1. α-quartz SiO2(0001) with 9.7 F per nm², etch step (*O)2SiF2 + HF(g) + NH3(g) → (*O)SiF3 + *OH + NH3(g) (HF breaking the Si-O back bond, with NH3 as the proton's relay), 1.44 nm² cell: transition-state theory on HSE06-D3(BJ)//r2SCAN+rVV10 (remark: r2SCAN+rVV10 missed its lab check on barriers; a barrierless path may exist; a higher saddle may lie on the way; the products lie above the transition state; the saddle covers only a later part of the step) base-10 logarithm of the rate constant k (s⁻¹) for crossing the activation barrier from the initial state of the reaction path at 25 °C 10.7, base-10 logarithm of the rate constant k (s⁻¹) for crossing the activation barrier from the initial state of the reaction path at 250 °C 11.6, base-10 logarithm of the rate constant k (s⁻¹) for crossing the activation barrier from the initial state of the reaction path at 600 °C 12.1
2. 2×1-reconstructed clean Si(001), reaction SnH4(g) → SnH3* + H* (dissociative adsorption) at the two atoms of one dimer (bare Si and bare Si), 2.36 nm² slab cell: transition-state theory on r2SCAN+rVV10 (remark: this method missed its lab check on barriers; a barrierless path may exist) log10 of the rate constant in s⁻¹ from the adsorbed state at 400 °C 11.6, log10 of the rate constant in s⁻¹ from the adsorbed state at 600 °C 11.6, log10 of the rate constant in s⁻¹ from the adsorbed state at 800 °C 11.7, log10 of the rate constant in s⁻¹ from the adsorbed state at 1000 °C 11.7
3. amorphous Si3N4 with 4.3 NH2 and 4.3 NH per nm², etch step (*N)SiF3 + HF(g) + HF(g) → *NH + HF(g) + SiF4(g) (HF breaking the last Si-N back bond, with a second HF as the proton's relay; once the site has reacted with 2 HF), initial first coordination shell of one Si: F at 1.58, 1.58, 1.58 Å and N at 1.67 Å, in-plane cell area 1.16 nm²: transition-state theory on rev-vdW-DF2//r2SCAN+rVV10 (remark: r2SCAN+rVV10 missed its lab check on barriers; a higher saddle may lie on the way; its edge-sharing tetrahedra may be unusually reactive; one patch of a glass that a learned potential made; one site of one small amorphous model; the products lie above the transition state; the surface is metastable, as it has a lower form) log10 of the rate constant (s⁻¹) from the adsorbed state at 25 °C -11.7, log10 of the rate constant (s⁻¹) from the adsorbed state at 250 °C -1.6, log10 of the rate constant (s⁻¹) from the adsorbed state at 600 °C 3.7
4. Ge(100)-(2×1), with one OH and one H on each dimer, and every OH on the same side of the row, etch step (*Ge)2(*GeH)Ge(OH) + H2O(g) + H2O(g) → (*Ge)(*GeH)Ge(OH)2 + *GeH + H2O(g) (H2O breaking the Ge-Ge back bond, with a second H2O as the proton's relay), at the Ge that starts bonded to O at 1.80, Ge at 2.44, Ge at 2.45 and Ge at 2.52 Å, whose 2.45 Å bond breaks, 1.28 nm² cell: transition-state theory on RPBE//r2SCAN+rVV10 (remark: r2SCAN+rVV10 missed its lab check on barriers) log10 of the rate constant in s⁻¹ for reaction from the adsorbed state at 25 °C -20.6, log10 of the rate constant in s⁻¹ for reaction from the adsorbed state at 250 °C -6.8, log10 of the rate constant in s⁻¹ for reaction from the adsorbed state at 600 °C 0.5